DFT results

- monoclinic ZrO2 (space group P21/c), Ca on Zr's site next to a vacancy of O, charge +1, spin 1/2, on the O site with 3 Zr at a mean 2.09 Å, about C1 symmetry, nucleus: Zr with 7 O at 2.05 to 2.25 Å, 2.25 Å from the atom with the most spin: r²SCAN on HSE06 geometries (remark: this charge is never the stable one; the isotropic part lacks core polarization; in a test radical the isotropic part was over 25% off the all-electron value) ⁹¹Zr dipolar hyperfine term T (A∥ = a$_{iso}$ + 2T) 0.41 MHz